Calculations on ZnV [P4/nmm] with r²SCAN (remark: doubtful) yield a density of states within about 0.2 eV of the Fermi level of 0.710 states/eV per atom and a mean Fermi velocity of 2.900 10⁵ m/s.

Calculations on TiCuNS [R-3m] (at 4 GPa) with PET-OMat-S (machine-learned potential) yield a volume of 12.6 Å³/atom.

Calculations on ordered Ti0.25Zr0.75Co [Pmmm] with r²SCAN (remark: doubtful) yield a lattice constant c of 9.162 Å.

With SevenNet-l3i5 (machine-learned potential), we obtain for PtPdCo6Cr8 [P2/m] (remark: doubtful: it relaxed to a cell whose proportions differ from the given one's by over 8%; without LO-TO splitting) a highest zone-center phonon of 317 cm-1.